Simulation summary

LuBr2Cl (space group P1, triclinic) by optB88-vdW -> enthalpy of formation -2.35 eV/atom
CuNbO3 (space group C2/m, monoclinic), ε_biax = +3% in the (100) plane by DFT (r2SCAN) (remark: without LO-TO splitting) -> maximum zone-center phonon frequency (no LO-TO splitting) 886 1/cm
HfOSe (space group P4/nmm) by WC -> calculated minimum direct band gap 0.941 eV
Sr2LuAgF8 (space group I4/mmm, tetragonal) by DFT (PBEsol) (remark: without LO-TO splitting) -> maximum zone-center phonon frequency (no LO-TO splitting) 421 1/cm
ZnSnO3 (space group C2/m, monoclinic) by r2SCAN+rVV10 -> average nearest-neighbor distance at the 3-coordinate Zn site 1.950 Å
V2InN (space group P6_3/mmc, hexagonal) by DFT (PBEsol) -> average volume per atom 12.8 Å^3/atom
K2NaLiZn2S4 (space group C222, orthorhombic) by DFT (r2SCAN) -> lowest zone-center optical phonon frequency (negative if imaginary) 67.36 1/cm, average high-frequency dielectric constant 4.099, mean long-wavelength refractive index 2.025
HgMg3O4 (space group P-4m2, tetragonal) by r2SCAN+rVV10 -> electron band mass 0.33 mₑ
ZrMoZn6 (space group P4/mmm, tetragonal) by HISS -> lowest zone-center optical phonon frequency (negative if imaginary) -57.52 1/cm
In2PbI6 (space group R3, rhombohedral) by DFT (PBEsol) -> lattice constant a 7.887 Å, lattice parameter c 20.14 Å, density ρ 5.503 g/cc, nearest-neighbor distance averaged over all atoms 3.000 Å, mean I NN distance 2.926 Å
CsSrH2F (space group P4/mmm, tetragonal), at a pressure of 0.5 GPa by r2SCAN+D3(BJ)-ATM -> calculated minimum direct band gap 3.125 eV
Cu2TeI6 (space group R-3, rhombohedral) by r2SCAN+D3(BJ) -> Γ-point frequency of the computational cell's topmost phonon branch 184.6 1/cm